1. Ba2ScBiO6 in P4/mmm, P4/mmm order with 33% unlike pairs: TASK D(E) averaged from about 0.4 eV below to about 0.4 eV above EF 0.127 states/eV per atom
2. Pb2CdSnTe4 (lead cadmium tin telluride) in Cccm: BEEF-vdW D(E) averaged from about 0.4 eV below to about 0.4 eV above EF 0.115 states/eV per atom